Formula  Space group  Theory  Magnetic moment per atom [μB per atom]  measured
rhombohedral Ba₃MnUS₆  R3̄c, rhombohedral  r2SCAN+rVV10  0.00  -
triclinic YbMoO₄Cl  P1̄, triclinic  r2SCAN  0.14  -
AgCu2F6  C2/m  r2SCAN  0.33  -
elpasolite K₂NaCrF₆  -  r2SCAN+U  0.30  -
tetragonal K₄CoO₄  P4₂/nmc, tetragonal  r2SCAN+U  0.00  -
rhombohedral CaMn₂SnO₆  R3, rhombohedral  r2SCAN+U  0.80  -
monoclinic VO(OH)₂  C2/c, monoclinic  r2SCAN+U+rVV10  0.17  -
ZnCr5S8  I-4m2  r2SCAN  1.14  -
trirutile LiFe₂F₆  P4₂nm, tetragonal  r2SCAN+U  0.00  -
triclinic SrRuF₆  P1̄, triclinic  r2SCAN  0.00  -
orthorhombic BaLa₂NiO₅  Immm, orthorhombic  r2SCAN+U  0.00  -
monoclinic MgFeCr₄O₈  Cm, monoclinic  r2SCAN+U  0.14  -
Y2CoIr3  R-3m  r2SCAN  0.00  -
Ca2CoSi2O7  P-421m  r2SCAN+U  0.00  -
rhombohedral Mg₂FePtO₆  R3, rhombohedral  r2SCAN+U  0.40  -
trigonal TlCdFeF₆  P3̄1c, trigonal  r2SCAN+U  0.00  -
monoclinic K₂Mn₃Cl₈  C2/m, monoclinic  r2SCAN+U+rVV10  0.00  -
trigonal LaMnSbO₆  P312, trigonal  r2SCAN+U  0.00  -
Ruddlesden-Popper Ca₃Ru₂O₇  -  r2SCAN  0.33  -
rhombohedral Sc₃CrO₆  R3̄, rhombohedral  r2SCAN+U  0.30  -
monoclinic CsFeF₃  C2/c, monoclinic  r2SCAN+U  0.27  CsFeF3 (6H, P63/mmc): saturation moment per atom = 0.262 μB
Ce2MnN3  Immm  r2SCAN  0.00  -
spinel MnGa₂O₄  -  r2SCAN+U  0.00  -
monoclinic Ba₂YCoO₅  P2₁/c, monoclinic  r2SCAN+U  0.00  -